fluorinated α-Al2O3(0001) with 10.2 F/nm², top Al atom (originally bonded to 3 F and 3 O) carrying 1 DME (DME = 1,2-dimethoxyethane), in a rebuilt form of the surface, 1.37 nm² cell
functional: r2SCAN+rVV10
remark: a state may be metastable; the surface has many rebuilt forms, and lower ones may exist
q_Bader(Al): 2.61 e
total Bader charge of the ligands: 0.05 e
displacement of the Al atom toward the vacuum: 0.04 Å
shortest Al–surface bond length: 1.77 Å
number of bonds anchoring the aluminum atom to the surface that remain: 5